Calculated properties

Within r2SCAN meta-GGA, tetragonal Y-Sc-Al compound YSc₂Al (space group #123) is found to have an energy liberated on incorporation of N₂ of 9.59 eV per molecule and a gravimetric N₂ uptake in the first step of 4.5 %. Within r2SCAN meta-GGA, cubic iron nitride (FeN) (space group #216) is found to have a density of 5.30 g cm⁻³, a formation energy with respect to competing phases of -106 meV/atom and a crystal binding energy relative to isolated atoms of 4.88 eV/atom.